[r2SCAN] a-In–Ga–Zn–O with cation ratio In:Ga:Zn = 1:2:1, O atom (bonded to 1 In, 1 Ga and 1 Zn; 2.95 Å from the defect) at interstitial H (charge -1; as a hydroxyl; nearest metals Zn at 2.5 Å, Ga at 2.5 Å, Ga at 2.6 Å, Zn at 2.9 Å and Ga at 3.1 Å) (remark: not checked against measurements; a learned potential made the glass; it may ionize in a larger cell; metals trap two of the electrons, and in HSE06 such forms are almost never as stable as charge +1; includes a lasting rearrangement of the glass; without the cell's charged background, about 0.2 eV higher per unit of positive charge; with the core hole its sign may differ): initial-state O 1s binding-energy shift (relative to its element's mean in the defect-free film) = -0.41 eV, initial-state O 1s binding-energy shift (relative to the same atom without the defect) = -0.20 eV
[r2SCAN] amorphous In-Zn oxide (In:Zn = 1:2), O atom (bonded to 4 Zn; 3.05 Å from the defect) at interstitial H (charge -1; as a hydroxyl; nearest metals Zn at 2.2 Å, Zn at 2.4 Å, Zn at 2.5 Å, Zn at 2.5 Å and Zn at 2.6 Å) (remark: not checked against measurements; a learned potential made the glass; it may ionize in a larger cell; metals trap two of the electrons, and in HSE06 such forms are almost never as stable as charge +1; includes a lasting rearrangement of the glass; without the cell's charged background, about 0.2 eV higher per unit of positive charge; with the core hole its sign may differ): initial-state O 1s binding-energy shift (relative to its element's mean in the defect-free film) = -0.05 eV, initial-state O 1s binding-energy shift (relative to the same atom without the defect) = 0.09 eV
[r2SCAN] indium zinc oxide (amorphous, 5 In per 1 Zn), O atom (bonded to 3 In and 1 Zn; 3.34 Å from the defect) at an O vacancy (charge +2; the missing O was bonded to 4 In; nearest metals In at 1.8 Å, In at 2.4 Å, In at 2.9 Å, In at 3.0 Å and Zn at 3.2 Å) (remark: not checked against measurements; a learned potential made the glass; without the cell's charged background, about 0.2 eV higher per unit of positive charge; with the core hole its sign may differ): initial-state O 1s binding-energy shift (relative to its element's mean in the defect-free film) = -0.08 eV, initial-state O 1s binding-energy shift (relative to the same atom without the defect) = -0.04 eV
[r2SCAN] a-In–Ga–Zn–O with cation ratio In:Ga:Zn = 2:3:1, O atom (bonded to 1 In, 1 Ga and 1 Zn; 3.76 Å from the defect) at an O vacancy holding one H (charge +1; as H on metal; the missing O was bonded to 1 In, 2 Ga and 1 Zn; nearest metals Ga at 2.0 Å, Zn at 2.1 Å, In at 2.3 Å, Ga at 2.4 Å and Ga at 3.4 Å) (remark: not checked against measurements; a learned potential made the glass; includes a lasting rearrangement of the glass; without the cell's charged background, about 0.2 eV higher per unit of positive charge; with the core hole its sign may differ): initial-state O 1s binding-energy shift (relative to its element's mean in the defect-free film) = -0.47 eV, initial-state O 1s binding-energy shift (relative to the same atom without the defect) = 0.07 eV
[r2SCAN] a-In–Ga–Zn–O with cation ratio In:Ga:Zn = 1:3:6, O atom (bonded to 2 Ga and 1 Zn; 3.26 Å from the defect) at an O vacancy (charge 0; the missing O was bonded to 1 In, 1 Ga and 2 Zn; nearest metals In at 1.6 Å, Ga at 1.9 Å, Zn at 2.1 Å, Zn at 2.1 Å and Zn at 3.5 Å) (remark: not checked against measurements; a learned potential made the glass; with the core hole its sign may differ): initial-state O 1s binding-energy shift (relative to its element's mean in the defect-free film) = -0.32 eV, initial-state O 1s binding-energy shift (relative to the same atom without the defect) = -0.13 eV
[r2SCAN] a-In–Ga–Zn–O with cation ratio In:Ga:Zn = 3:1:1, O atom (bonded to 3 In and 1 Zn; to 3 In without the defect; 3.39 Å from the defect) at interstitial H (charge +1; as a hydroxyl; nearest metals In at 2.6 Å, Ga at 2.7 Å, In at 2.7 Å, In at 2.8 Å and In at 2.8 Å) (remark: not checked against measurements; a learned potential made the glass; without the cell's charged background, about 0.2 eV higher per unit of positive charge; with the core hole its sign may differ): initial-state O 1s binding-energy shift (relative to its element's mean in the defect-free film) = 0.06 eV, initial-state O 1s binding-energy shift (relative to the same atom without the defect) = 0.63 eV
[r2SCAN] a-In–Ga–Zn–O with cation ratio In:Ga:Zn = 2:1:1, O atom (bonded to 4 In; 2.38 Å from the defect) at an O vacancy with one H 2.6 Å away (charge -1; as H on metal; the missing O was bonded to 3 In; the metals nearest to the vacant site are In at 1.7 Å, In at 1.8 Å, In at 2.3 Å, In at 3.1 Å and Ga at 3.4 Å) (remark: not checked against measurements; a learned potential made the glass; it may ionize in a larger cell; metals trap two of the electrons, and in HSE06 such forms are almost never as stable as charge +1; without the cell's charged background, about 0.2 eV higher per unit of positive charge; with the core hole its sign may differ): initial-state O 1s binding-energy shift (relative to its element's mean in the defect-free film) = -0.04 eV, initial-state O 1s binding-energy shift (relative to the same atom without the defect) = 0.27 eV
[r2SCAN] gallium zinc oxide (amorphous, 5 Ga per 1 Zn), O atom (bonded to 4 Ga; to 3 Ga without the defect; 3.25 Å from the defect) at interstitial H (charge -1; as a hydroxyl; nearest metals Ga at 2.3 Å, Ga at 2.5 Å, Ga at 2.6 Å, Zn at 2.7 Å and Ga at 2.9 Å) (remark: not checked against measurements; a learned potential made the glass; metals trap two of the electrons; without the cell's charged background, about 0.2 eV higher per unit of positive charge; with the core hole its sign may differ): initial-state O 1s binding-energy shift (relative to its element's mean in the defect-free film) = 0.14 eV, initial-state O 1s binding-energy shift (relative to the same atom without the defect) = -0.33 eV
[r2SCAN] indium zinc oxide (amorphous, 1 In per 3 Zn), O atom (bonded to 1 In and 3 Zn; 2.62 Å from the defect) at an O vacancy (charge 0; the missing O was bonded to 1 In and 3 Zn; nearest metals Zn at 1.8 Å, Zn at 1.9 Å, In at 2.2 Å, Zn at 2.8 Å and Zn at 3.4 Å) (remark: not checked against measurements; a learned potential made the glass; with the core hole its sign may differ): initial-state O 1s binding-energy shift (relative to its element's mean in the defect-free film) = 0.09 eV, initial-state O 1s binding-energy shift (relative to the same atom without the defect) = 0.23 eV
[r2SCAN] a-In–Ga–Zn–O with cation ratio In:Ga:Zn = 3:1:2, O atom (bonded to 3 In; 2.87 Å from the defect) at an O vacancy with one H 3.6 Å away (charge -1; as H on metal; the missing O was bonded to 3 In and 1 Ga; the metals nearest to the vacant site are Zn at 1.5 Å, Ga at 1.6 Å, In at 2.5 Å, Zn at 2.8 Å and Zn at 3.5 Å) (remark: not checked against measurements; a learned potential made the glass; it may ionize in a larger cell; metals trap two of the electrons, and in HSE06 such forms are almost never as stable as charge +1; without the cell's charged background, about 0.2 eV higher per unit of positive charge; with the core hole its sign may differ): initial-state O 1s binding-energy shift (relative to its element's mean in the defect-free film) = -0.47 eV, initial-state O 1s binding-energy shift (relative to the same atom without the defect) = -0.11 eV
[r2SCAN] amorphous In-Ga oxide (In:Ga = 2:1), O atom (bonded to 4 In; 2.78 Å from the defect) at an O vacancy holding one H (charge -1; as H on metal; the missing O was bonded to 2 In and 1 Ga; nearest metals In at 1.6 Å, Ga at 1.8 Å, In at 2.2 Å, In at 3.5 Å and In at 3.5 Å) (remark: not checked against measurements; a learned potential made the glass; it may ionize in a larger cell; metals trap two of the electrons, and in HSE06 such forms are almost never as stable as charge +1; without the cell's charged background, about 0.2 eV higher per unit of positive charge; with the core hole its sign may differ): initial-state O 1s binding-energy shift (relative to its element's mean in the defect-free film) = 0.15 eV, initial-state O 1s binding-energy shift (relative to the same atom without the defect) = 0.07 eV
[r2SCAN] low-density non-crystalline InGaZnO₄ (mass density 4.75 g/cm³), O atom (bonded to 1 In and 2 Ga; 2.80 Å from the defect) at two interstitial H from a split H2 (charge 0; as one H on metal and a hydroxyl; the metals nearest to either H are Zn at 1.9 Å, In at 1.9 Å, Ga at 2.4 Å, In at 2.5 Å and Zn at 3.2 Å) (remark: not checked against measurements; a learned potential made the glass; with the core hole its sign may differ): initial-state O 1s binding-energy shift (relative to its element's mean in the defect-free film) = 0.59 eV, initial-state O 1s binding-energy shift (relative to the same atom without the defect) = 0.42 eV
[r2SCAN] indium gallium oxide (amorphous, 1 In per 2 Ga), O atom (bonded to 1 In and 2 Ga; 3.00 Å from the defect) at an O vacancy (charge 0; the missing O was bonded to 2 In and 1 Ga; nearest metals In at 1.8 Å, Ga at 1.8 Å, In at 2.5 Å, Ga at 3.6 Å and Ga at 3.6 Å) (remark: not checked against measurements; a learned potential made the glass; with the core hole its sign may differ): initial-state O 1s binding-energy shift (relative to its element's mean in the defect-free film) = -0.05 eV, initial-state O 1s binding-energy shift (relative to the same atom without the defect) = 0.26 eV
[r2SCAN] amorphous In-Ga-Zn oxide (In:Ga:Zn = 4:1:1), O atom (bonded to 3 In; 2.78 Å from the defect) at an O vacancy holding one H (charge +1; as H on metal; the missing O was bonded to 3 In; nearest metals In at 2.1 Å, In at 2.2 Å, In at 2.9 Å, In at 3.7 Å and In at 3.7 Å) (remark: not checked against measurements; a learned potential made the glass; without the cell's charged background, about 0.2 eV higher per unit of positive charge; with the core hole its sign may differ): initial-state O 1s binding-energy shift (relative to its element's mean in the defect-free film) = -0.26 eV, initial-state O 1s binding-energy shift (relative to the same atom without the defect) = 0.30 eV
[r2SCAN] amorphous In-Ga oxide (In:Ga = 1:5), O atom (bonded to 3 Ga; 2.87 Å from the defect) at an O vacancy (charge 0; the missing O was bonded to 3 Ga; nearest metals Ga at 1.4 Å, Ga at 1.7 Å, Ga at 2.1 Å, Ga at 3.1 Å and Ga at 3.6 Å) (remark: not checked against measurements; a learned potential made the glass; with the core hole its sign may differ): initial-state O 1s binding-energy shift (relative to its element's mean in the defect-free film) = 0.55 eV, initial-state O 1s binding-energy shift (relative to the same atom without the defect) = 0.02 eV
[r2SCAN] gallium zinc oxide (amorphous, 2 Ga per 1 Zn), O atom (neighbours Ga at 1.81 Å (which has 4 O), Ga at 1.91 Å (5 O), Zn at 1.99 Å (4 O)), defect-free, quenched sample 4 (remark: not checked against measurements; a learned potential made the glass): initial-state O 1s binding-energy shift (relative to its element's mean in the defect-free film) = -0.24 eV
[r2SCAN] amorphous-phase In₂O₃, O atom (neighbours In at 2.10 Å (which has 5 O), In at 2.15 Å (5 O), In at 2.17 Å (6 O), In at 2.18 Å (6 O)), defect-free, quenched sample 6 (remark: not checked against measurements; a learned potential made the glass): initial-state O 1s binding-energy shift (relative to its element's mean in the defect-free film) = 0.35 eV
[r2SCAN] gallium zinc oxide (amorphous, 1 Ga per 1 Zn), O atom (bonded to 2 Ga and 1 Zn; 2.55 Å from the defect) at interstitial H (charge +1; as a hydroxyl; nearest metals Zn at 2.3 Å, Zn at 2.4 Å, Zn at 2.4 Å, Zn at 2.6 Å and Ga at 3.6 Å) (remark: not checked against measurements; a learned potential made the glass; without the cell's charged background, about 0.2 eV higher per unit of positive charge; with the core hole its sign may differ): initial-state O 1s binding-energy shift (relative to its element's mean in the defect-free film) = 0.15 eV, initial-state O 1s binding-energy shift (relative to the same atom without the defect) = 0.08 eV
[r2SCAN] a-In–Ga–Zn–O with cation ratio In:Ga:Zn = 1:4:1, O atom (bonded to 1 In, 2 Ga and 1 Zn; 2.96 Å from the defect) at an O vacancy holding one H (charge +1; as H on metal; the missing O was bonded to 1 In and 2 Ga; nearest metals Ga at 1.8 Å, Ga at 1.9 Å, In at 2.4 Å, Ga at 3.2 Å and Ga at 3.5 Å) (remark: not checked against measurements; a learned potential made the glass; without the cell's charged background, about 0.2 eV higher per unit of positive charge; with the core hole its sign may differ): initial-state O 1s binding-energy shift (relative to its element's mean in the defect-free film) = 0.53 eV, initial-state O 1s binding-energy shift (relative to the same atom without the defect) = 0.11 eV
[r2SCAN] a-In–Ga–Zn–O with cation ratio In:Ga:Zn = 3:2:1, O atom (bonded to 2 In, 1 Ga and 1 Zn; 3.86 Å from the defect) at interstitial H (charge +1; as a hydroxyl; nearest metals Ga at 2.4 Å, Ga at 2.6 Å, Ga at 2.6 Å, In at 2.6 Å and In at 2.9 Å) (remark: not checked against measurements; a learned potential made the glass; without the cell's charged background, about 0.2 eV higher per unit of positive charge; with the core hole its sign may differ): initial-state O 1s binding-energy shift (relative to its element's mean in the defect-free film) = 0.25 eV, initial-state O 1s binding-energy shift (relative to the same atom without the defect) = 0.26 eV
[r2SCAN] indium zinc oxide (amorphous, 2 In per 1 Zn), O atom (bonded to 1 In and 2 Zn; to 2 In and 2 Zn without the defect; 3.93 Å from the defect) at an O vacancy holding one H (charge -1; as H on metal; the missing O was bonded to 4 In; nearest metals In at 2.0 Å, In at 2.2 Å, In at 2.3 Å, In at 2.6 Å and Zn at 3.5 Å) (remark: not checked against measurements; a learned potential made the glass; it may ionize in a larger cell; metals trap two of the electrons, and in HSE06 such forms are almost never as stable as charge +1; without the cell's charged background, about 0.2 eV higher per unit of positive charge; with the core hole its sign may differ): initial-state O 1s binding-energy shift (relative to its element's mean in the defect-free film) = -0.11 eV, initial-state O 1s binding-energy shift (relative to the same atom without the defect) = -0.34 eV
[r2SCAN] a-In–Ga–Zn–O with cation ratio In:Ga:Zn = 2:1:3, O atom (neighbours Ga at 1.84 Å (which has 4 O), Zn at 2.00 Å (5 O), Zn at 2.05 Å (4 O), Ga at 2.14 Å (5 O)), defect-free, quenched sample 7 (remark: not checked against measurements; a learned potential made the glass): initial-state O 1s binding-energy shift (relative to its element's mean in the defect-free film) = -0.52 eV
[r2SCAN] indium gallium oxide (amorphous, 1 In per 1 Ga), O atom (bonded to 1 In and 2 Ga; 2.95 Å from the defect) at an O vacancy holding two H (charge +2; as one H on metal and a hydroxyl; the missing O was bonded to 3 Ga; nearest metals Ga at 1.9 Å, Ga at 2.0 Å, Ga at 2.4 Å, In at 3.3 Å and Ga at 3.3 Å) (remark: not checked against measurements; a learned potential made the glass; without the cell's charged background, about 0.2 eV higher per unit of positive charge; with the core hole its sign may differ): initial-state O 1s binding-energy shift (relative to its element's mean in the defect-free film) = -0.25 eV, initial-state O 1s binding-energy shift (relative to the same atom without the defect) = 0.11 eV
[r2SCAN] indium gallium oxide (amorphous, 3 In per 1 Ga), O atom (bonded to 4 In; 2.77 Å from the defect) (the lower in shift of 2 such) at an O vacancy holding two H (charge +2; as one H on metal and a hydroxyl; the missing O was bonded to 3 In and 1 Ga; nearest metals In at 2.1 Å, Ga at 2.2 Å, In at 2.2 Å, In at 2.5 Å and In at 3.4 Å) (remark: not checked against measurements; a learned potential made the glass; without the cell's charged background, about 0.2 eV higher per unit of positive charge; with the core hole its sign may differ): initial-state O 1s binding-energy shift (relative to its element's mean in the defect-free film) = 0.11 eV, initial-state O 1s binding-energy shift (relative to the same atom without the defect) = 0.41 eV